According to PBEsol on HSE06 geometries, interstitial H (charge +1; 5.6 Å into the Al0.25Ga0.75As from the interface; nearest its centre are H at 0.0 Å, As at 1.5 Å and Ga at 1.9 Å) in a stack of Al0.25Ga0.75As/GaAs(001) with the Al0.25Ga0.75As coherently strained to the substrate (remark: atoms' shifts narrowly missed their lab check; one small model of the interface; the alloy is an ordered stand-in) has an initial-state As 3d binding-energy shift caused by the defect (one atom 1.5 Å from the defect's centre) of 0.70 eV, an initial-state Ga 2p binding-energy shift caused by the defect (one atom 1.9 Å from the defect's centre) of 0.69 eV, an initial-state Ga 2p binding-energy shift caused by the defect (one atom 3.1 Å from the defect's centre) of 0.27 eV, an initial-state Ga 2p binding-energy shift caused by the defect (one atom 3.2 Å from the defect's centre) of 0.28 eV, an initial-state Al 2p binding-energy shift caused by the defect (one atom 3.2 Å from the defect's centre) of 0.25 eV and an initial-state As 3d binding-energy shift caused by the defect (mean over 2 atoms 3.2 Å from the defect's centre) of 0.35 eV.